Calculated properties

| Compound | Case | Functional | Remark | Atoms-in-molecules (AIM) charge on Zn in the ground state [e] | Q_Bader of Zn (final state, incl. core-hole charge) [e] |
|---|---|---|---|---|---|
| hydroxylated wurtzite ZnO(0001), with 5.6 bridging OH per nm² | surface Zn atom (bonded to 4 O; 1.3 Å below the adsorbate-free surface's top heavy atom; Zn-O 1.95 to 2.11 Å; one of 2 alike) beside the adsorbed product of the step O-H* + O-GaMe2* → (O)2GaMe* + CH4 (earlier: GaMe3 binds at O-H and loses Me as CH4), coverage 0.92 per nm² | r²SCAN on r²SCAN+rVV10 geometries | the slab has an unscreened polarization field; the product may have lower forms | 1.28 | 1.84 |